{"compound": "NaLi3Po4Se4S4", "space_group": "C222", "method": "PBEsol", "formation energy per atom [eV/atom]": -0.52}
{"compound": "Cu2 I3 Rb1", "space_group": "Pnma", "method": "PBEsol+D3(BJ)", "remark": "doubtful: it includes the strain energy of another functional's geometry", "formation energy per atom [eV/atom]": -0.79}
{"compound": "Ba1 Co1 La2", "space_group": "P3̄m1", "method": "PBEsol", "formation energy per atom [eV/atom]": -0.04}
{"compound": "Ag2 Al1 Mn2 S6", "space_group": "C2/m", "method": "HSE06", "remark": "doubtful: it includes the strain energy of another functional's geometry", "formation energy per atom [eV/atom]": -0.58}
{"compound": "Al2 Co1 Ru2", "space_group": "I4/mmm", "method": "LDA", "formation energy per atom [eV/atom]": -0.21}
{"compound": "Bi3 Sb1 Sc4", "space_group": "P2/c", "method": "TM", "remark": "doubtful: it includes the strain energy of another functional's geometry", "formation energy per atom [eV/atom]": -0.77}
{"compound": "Co2 Ni2 Pd1", "space_group": "I4/mmm", "method": "PBEsol", "formation energy per atom [eV/atom]": 0.05}
{"compound": "Ge1 O6 Ti2", "space_group": "C222", "method": "revTPSS", "formation energy per atom [eV/atom]": -2.49}